Calculated properties

a-InGaZnO4, O atom (bonded to 2 In, 1 Ga and 1 Zn; 3.57 Å from the defect) at an O vacancy (charge 0; the missing O was bonded to 3 In and 1 Ga; nearest metals In at 1.8 Å, In at 2.0 Å, In at 2.2 Å, Ga at 2.4 Å and Ga at 3.3 Å); HSE06 on r2SCAN geometries (remark: such values missed their lab check; a learned potential made the glass); ¹⁷O quadrupole coupling C_Q (eQV_zz/h): -3.33 MHz
a-Ga2O3, O atom (bonded to 3 Ga; 3.16 Å from the defect) at interstitial H (charge -1; as a hydroxyl; nearest metals Ga at 2.5 Å, Ga at 2.5 Å, Ga at 2.6 Å, Ga at 2.7 Å and Ga at 2.7 Å); r2SCAN meta-GGA (remark: such values missed their lab check; a learned potential made the glass; metals trap two of the electrons, and in HSE06 such forms are almost never as stable as charge +1; includes a lasting rearrangement of the glass); ¹⁷O quadrupole coupling C_Q (eQV_zz/h): 4.71 MHz; quadrupolar asymmetry parameter ηQ: 0.45
amorphous 10:1:1 indium-gallium-zinc oxide, O atom (bonded to 3 In and 1 Ga at 1.95 to 2.64 Å), pristine structure from quench run 3; r2SCAN meta-GGA (remark: such values missed their lab check; a learned potential made the glass); ¹⁷O quadrupole coupling C_Q (eQV_zz/h): 3.60 MHz; quadrupolar asymmetry parameter ηQ: 0.14
a-InGaO (In:Ga = 2:1), O atom (bonded to 1 In and 2 Ga; 2.93 Å from the defect) at an O vacancy holding one H (charge +1; as H on metal; the missing O was bonded to 1 In and 2 Ga; nearest metals Ga at 2.1 Å, Ga at 2.5 Å, In at 3.1 Å, Ga at 3.2 Å and Ga at 3.6 Å); LAK on r2SCAN geometries (remark: such values missed their lab check; a learned potential made the glass); ¹⁷O quadrupole coupling C_Q (eQV_zz/h): 6.51 MHz
amorphous In-Ga-Zn oxide (In:Ga:Zn = 4:1:1), O atom (bonded to 2 In and 1 Ga at 1.81 to 2.28 Å), defect-free, quenched sample 2; LAK on r2SCAN geometries (remark: such values missed their lab check; a learned potential made the glass); ¹⁷O quadrupole coupling C_Q (eQV_zz/h): 4.35 MHz
amorphous 3:1:2 indium-gallium-zinc oxide, O atom (bonded to 1 In, 2 Ga and 1 Zn; 3.12 Å from the defect) at an O vacancy holding two H (charge +2; as one H on metal and a hydroxyl; the missing O was bonded to 2 In and 1 Ga; nearest metals In at 2.1 Å, In at 2.4 Å, Ga at 2.4 Å, Ga at 3.2 Å and Zn at 3.5 Å); r2SCAN meta-GGA (remark: such values missed their lab check; a learned potential made the glass); ¹⁷O quadrupole coupling C_Q (eQV_zz/h): -2.77 MHz; quadrupolar asymmetry parameter ηQ: 0.76
amorphous 1:3:6 indium-gallium-zinc oxide, O atom (bonded to 1 Ga and 3 Zn; 2.67 Å from the defect) at an O vacancy holding one H (charge -1; as H on metal; the missing O was bonded to 1 Ga and 2 Zn; nearest metals Ga at 1.5 Å, Zn at 1.7 Å, Zn at 1.8 Å, Zn at 2.7 Å and Ga at 3.3 Å); LAK on r2SCAN geometries (remark: such values missed their lab check; a learned potential made the glass; metals trap two of the electrons, and in HSE06 such forms are almost never as stable as charge +1); ¹⁷O quadrupole coupling C_Q (eQV_zz/h): 3.28 MHz
a-InZnO (In:Zn = 1:3), O atom (bonded to 2 In and 2 Zn at 1.94 to 2.31 Å), pristine structure from quench run 3; r2SCAN meta-GGA (remark: such values missed their lab check; a learned potential made the glass); ¹⁷O quadrupole coupling C_Q (eQV_zz/h): 3.53 MHz; quadrupolar asymmetry parameter ηQ: 0.65
amorphous 4:2:3 indium-gallium-zinc oxide, O atom (bonded to 3 In and 1 Zn; 3.54 Å from the defect) at interstitial H (charge -1; as a hydroxyl; nearest metals Zn at 2.4 Å, Zn at 2.4 Å, Ga at 2.5 Å, Zn at 2.6 Å and Ga at 2.8 Å); HSE06 on r2SCAN geometries (remark: such values missed their lab check; a learned potential made the glass; it may ionize in a larger cell; metals trap two of the electrons, and in HSE06 such forms are almost never as stable as charge +1); ¹⁷O quadrupole coupling C_Q (eQV_zz/h): -1.34 MHz
a-InGaO (In:Ga = 1:1), O atom (bonded to 3 Ga; 2.87 Å from the defect) at an O vacancy holding one H (charge +1; as H on metal; the missing O was bonded to 2 In and 1 Ga; nearest metals Ga at 1.7 Å, In at 2.1 Å, In at 2.8 Å, Ga at 3.1 Å and Ga at 3.2 Å); HSE06 on r2SCAN geometries (remark: such values missed their lab check; a learned potential made the glass); ¹⁷O quadrupole coupling C_Q (eQV_zz/h): 5.61 MHz
a-InGaO (In:Ga = 3:1), O atom (bonded to 4 In; 2.99 Å from the defect) at an O vacancy (charge 0; the missing O was bonded to 3 In; nearest metals In at 1.7 Å, In at 2.0 Å, In at 2.1 Å, In at 3.7 Å and In at 3.7 Å); r2SCAN meta-GGA (remark: such values missed their lab check; a learned potential made the glass; the structure isn't a minimum in HSE06; it may ionize in a larger cell); ¹⁷O quadrupole coupling C_Q (eQV_zz/h): 3.12 MHz; quadrupolar asymmetry parameter ηQ: 0.39
amorphous 2:3:1 indium-gallium-zinc oxide, O atom (bonded to 2 In and 1 Ga; 3.96 Å from the defect) at an O vacancy (charge +2; the missing O was bonded to 1 In and 2 Ga; nearest metals In at 2.2 Å, Ga at 2.2 Å, Ga at 2.3 Å, In at 3.4 Å and Zn at 3.4 Å); LAK on r2SCAN geometries (remark: such values missed their lab check; a learned potential made the glass); ¹⁷O quadrupole coupling C_Q (eQV_zz/h): 4.17 MHz